DFT results

crystal  system  method  remark  Arrhenius activation energy of the surface reaction starting from the adsorbed state at 250 °C [eV]  log10[k(250 °C)/s⁻¹] for the adsorbed precursor state reacting  log k_b (base 10, backward reaction, s⁻¹) at 250 °C  log10 of the probability of reaction per gas-surface collision at 250 °C
pristine amorphous HfO2  reaction Ru(tmm)(CO)3 → Ru(tmm)(CO)2* + CO (Ru(tmm)(CO)3 = tricarbonyl(trimethylenemethane)ruthenium) at a full inhibitor layer of aniline (bound by aniline → C6H6N* + H*; 1.7 per nm²), A = 1.19 nm², P = 10 Pa  transition-state theory on rev-vdW-DF2//r2SCAN+rVV10  not checked against measurements; an unconfirmed saddle; one patch of a glass that a learned potential made; with estimated vibrations  1.96  -6.2  7.1  -18.7